Simulation summary

Calculations on the SrHfO3 (001)–CuZn (110) interface with r²SCAN+rVV10 (remark: this method failed a lab check: a work of adhesion's change between two substrates) yield a reversible work per unit area to separate the interface into two free surfaces of 1.12 J m-2, a work of adhesion Wad (at most 2γ_metal) of 1.12 J m-2 and a wetting angle θ of 108 °.

With r²SCAN+rVV10, we obtain for the perovskite YCrO3 (100)/cubic Si (110) interface, lattice match 2 a work per unit area to separate the interface into two free surfaces of 2.41 J m-2, a shortest distance across the interface of 1.69 Å and a dipole-induced potential shift at the interface of -1.34 eV.

With r²SCAN+rVV10, we obtain for Fm-3m Ir(110) on Amm2 BaTiO3(100) (remark: this method failed a lab check: work of separation) a work per unit area to separate the interface into two free surfaces of 2.26 J m-2.

Calculations on the fcc Cu (110)/fcc Au (110) interface, lattice match 3 with r²SCAN+rVV10 yield a work per unit area to separate the interface into two free surfaces of 3.04 J m-2, a shortest distance across the interface of 2.49 Å and a ΔΦ (Cu relative to Au) of -0.481 eV.